Task: estimate the GAM result for triclinic Ga₂Te₂ClBr in P1̄, #2 (P1̄ atomic arrangement with 50% mixed pairs) (remark: doubtful: it includes the strain energy of another functional's geometry).
Answer: formation energy per atom -0.65 eV/atom

Q: What does GGA-PBEsol give for tetragonal Ba₂Mg₂Sb₂O in I4/mmm, #139?
A: The formation energy per atom is -1.35 eV/atom.

Task: estimate the WC result for trirutile copper(II) tantalate (remark: doubtful: it includes the strain energy of another functional's geometry).
Answer: formation energy per atom -2.47 eV/atom

Q: What does SevenNet-l3i5 (machine-learned potential) give for Ti2N2Se in P63/mmc?
A: The formation energy per atom is -1.34 eV/atom.